{"formula": "monoclinic Sr6(O2)7", "sg": "P2_1/m, monoclinic", "xc": "r2SCAN", "atomic volume [Å³/atom]": 13.9}
{"formula": "orthorhombic MnFeO2(OH)", "sg": "Pna2_1, orthorhombic", "xc": "r2SCAN+U+rVV10", "E_f [eV per atom]": -1.61}